Computed values

Calculations on VPd₂Cu intermetallic (P4/mmm) with DFT (LDA) (remark: doubtful) yield a Fermi-surface average of vF of 3.344 10⁵ m/s.
With r2SCAN+rVV10, we obtain for the neutral Mn vacancy in manganese(II) bromide (P6₃mc) (24-atom host supercell) an average nearest-neighbor outward relaxation at the defect site of 0.022 Å and a maximum change in position of a host atom of 0.193 Å.